First-principles data

1. P-4m2 InGaSb2(100) [zincblende (110)] on P-43m Cu3TaS4(110): r2SCAN+rVV10 ideal work of separation 0.65 J/m², closest atomic contact across the interface 2.47 angstrom, dipole potential step across the interface 0.10 eV
2. P21/c XeF3(10-1) on P63/mmc BN(0001): r2SCAN+rVV10 ideal work of separation 0.16 J/m², closest atomic contact across the interface 2.67 angstrom, dipole potential step across the interface 0.03 eV
3. orthorhombic perovskite barium titanate (100)/tetragonal Ca4As2O(001) interface: r2SCAN+rVV10 with HSE06 band edges valence band step from the substrate to the film -3.35 eV, conduction band step from the substrate to the film -1.69 eV
4. monoclinic Cu6Sn5(100)/ReO3-type scandium fluoride (110): r2SCAN+rVV10 with HSE06 band edges (remark: this method failed a lab check: a barrier's change between two metals on one substrate) n-type Schottky barrier 1.97 eV, p-type Schottky barrier 6.82 eV
5. amorphous alumina covered by BiRu: DFT (r2SCAN) (remark: a learned potential made the glass) separated-electrode WF 3.998 eV, work of separation W_sep without relaxation 0.128 J/m²
6. ScZn on amorphous Al2O3: r2SCAN with HSE06 band edges (remark: a learned potential made the glass; doubtful) p-type Schottky barrier 4.758 eV
7. CaFe2O4-type strontium yttrium oxide (001)/cubic strontium selenide (100) interface: r2SCAN+rVV10 with HSE06 band edges valence band step from the substrate to the film -1.70 eV, conduction band step from the substrate to the film 0.66 eV
8. CoSi2(001)/Si(001) interface containing a half-occupied Co plane, with Zr substituted for Co, 0.84×10¹⁴ cm⁻²: DFT (r2SCAN) (remark: another sort of site lies lower; an idealized interface; this method failed its lab check) dopant-induced shift of the electron Schottky barrier -0.28 eV
9. Sb in place of N at the interface of Pd(001) on GaN(0001), 1.42×10¹⁴ per cm²: hybrid DFT (HSE06) (remark: a coarse k-mesh; a lone dopant may differ; an idealized interface; the same calculation in r2SCAN failed its lab check on Si and Ge) dopant-induced shift of the electron Schottky barrier -0.38 eV
10. F-43m InP(110) on I-42d CdSnAs2(110): r2SCAN+rVV10 with dielectric-dependent hybrid r2SCAN band edges (remark: not checked against measurements) valence band step from the substrate to the film -0.54 eV, conduction band step from the substrate to the film 0.81 eV
11. cubic scandium antimonide (100)/cubic zinc selenide (110): r2SCAN+rVV10 with HSE06 band edges (remark: this method failed a lab check: a barrier's change between two metals on one substrate) n-type Schottky barrier 0.68 eV, p-type Schottky barrier 1.66 eV
12. silver(111)/Sr-terminated strontium stannate (010): r2SCAN+rVV10 vertical distance across the interface 2.75 angstrom
13. c-BN(110) contacted by yttrium dodecaboride: r2SCAN with HSE06 band edges (remark: this method failed its lab check) n-type Schottky barrier 2.62 eV, p-type Schottky barrier 3.16 eV
14. trigonal tellurium(10-10)/cubic cesium hexachloroplumbate(IV) (100) interface: r2SCAN+rVV10 with HSE06 band edges valence band step from the substrate to the film 2.11 eV, conduction band step from the substrate to the film 0.10 eV
15. titanium(0001)/tungsten carbide-type tantalum nitride (10−10): r2SCAN+rVV10 (remark: this method failed its lab check) ideal work of separation 4.38 J/m², W_adh (upper limit 2 × metal surface energy) 4.38 J/m², angle of contact 35 deg
16. Ga on Ga2AsSb(110): DFT (r2SCAN) γ_int 0.58 J/m²